| crystal | symmetry | functional | result |
|---|---|---|---|
| rhombohedral Y₃InO₆ (yttrium indium oxide) | R3̄ | r²SCAN | ρ_calc 5.48 g/cm³; energy relative to competing phases 9 meV per atom; atomisation energy per atom 6.54 eV per atom |
| Pd3Au13 | Amm2 | r²SCAN | ρ_calc 17.58 g/cm³; energy relative to competing phases 7 meV per atom; atomisation energy per atom 3.58 eV per atom; total density of states (TDOS) at E_F 0.31 per eV per atom |